Computed values

According to r2SCAN+rVV10, Be2I3Cl (C2) has a bulk modulus B of 16 GPa.
At the r2SCAN+rVV10 level, CsKAu3As2 (P-3m1) shows a calculated density of 6.79 g/cm³ and a cohesion energy of 3.16 eV per atom.
At the HSE06 level, SrHfBiN (P4/nmm) shows a net magnetic moment μ of 0.0 Bohr magnetons per atom.
At the r2SCAN level, the yttrium magnesium cobalt silicide YMgCo3Si (R3) shows a net magnetic moment μ of 0.6 Bohr magnetons per atom.
At the r2SCAN level, Bi2B3O6(PO4) (P1) shows a V/N of 12 A^3/atom.
According to r2SCAN+rVV10, ferrous oxide (FeO) (I-4m2) has a formation energy from the elements of -1.2 eV per atom. In experiments on FeO (Fm-3m), the formation enthalpy is -271.9 kJ/mol (298 K).
According to a study of an altermagnet's splitting in HSE06 (with r2SCAN's k-mesh correction), RbMn2PPo (I4mm) has an average altermagnetic splitting ⟨ΔE⟩ from HSE06 of 0.272 eV.
At the r2SCANh level, the sodium manganese iron oxide NaMnFeO4 (Pc) shows an energy gap at the r²SCANh level of 2.48 eV.
According to r2SCAN, the rubidium copper sulfide RbCuS (P63/mmc) has a formation energy from the elements of -0.8 eV per atom.
According to r2SCAN+U, Ni2ScRuO6 (R3) has a highest magnetic moment on any atom of 1.66 μB and an energy gain of the FM state over the most stable alternative spin configuration of -83 meV per magnetic atom.
At the HSE06 level, Sr4ScSbS4 (I4/m) shows a calculated lowest direct bandgap of 1.77 eV.
According to r2SCAN+U, the rubidium copper cobalt fluoride RbCuCoF7 (P21) has a calculated bandgap energy of 1.8 eV.
According to r2SCAN, Hf3Os5Ga2 (R-3m) has a shear modulus of 99 GPa and a Young's modulus of 260 GPa.
According to r2SCAN, Zr5SiSb3 (P63/mcm) has a calculated density of 7.47 g/cm³, an energy relative to competing phases of -32 meV per atom, a cohesion energy of 5.42 eV per atom and a DOS(EF) of 0.42 per eV per atom.
According to r2SCAN, Li2ZnGeS4 (I-4) has a calculated density of 2.91 g/cm³, an energy relative to competing phases of -22 meV per atom and a cohesion energy of 3.58 eV per atom. In the lab, Li2ZnGeS4 (α, orthorhombic) shows a density of 2.922 g/cm³ (calculated from X-ray cell).
According to PBE, the Fe-In-Sn compound Fe2InSn3 (Fmm2) has a calculated density of 8.39 g/cm³, an energy relative to competing phases of 37 meV per atom, a cohesion energy of 3.57 eV per atom and a DOS(EF) of 0.67 per eV per atom.
At the r2SCAN level, rubidium copper trifluoride (RbCuF3) (C2221) shows a V/N of 15 A^3/atom.
According to r2SCAN, BaZn(CN)4 (P2/c) has a formation energy from the elements of -0.2 eV per atom.
According to PBE, AgCl5 (R3m) has a calculated density of 2.19 g/cm³, an energy relative to competing phases of 20 meV per atom and a cohesion energy of 1.78 eV per atom.
At the r2SCAN level, ThNb4C5 (R-3m) shows a V/N of 12 A^3/atom.
At the r2SCAN+rVV10 level, Ta2NbBr2Cl5 (C2/m) shows a formation energy from the elements of -1.4 eV per atom.
According to r2SCAN, the lanthanum iron germanide La2FeGe6 (Amm2) has a highest magnetic moment on any atom of 2.20 μB, a net magnetization of 0.00 T, an unsigned degree of spin polarisation at EF of 0.0 % and an energy gain of the FM state over the most stable alternative spin configuration of -19.2 meV per magnetic atom.
At the r2SCAN+D4 level, (H3O)Cl (R3m) shows a calculated density of 1.61 g/cm³ and an energy relative to competing phases of -30 meV per atom.
At the r2SCAN+rVV10 level, Rb3BiCl6 (Fm-3m) shows a net magnetic moment μ of 0.0 Bohr magnetons per atom.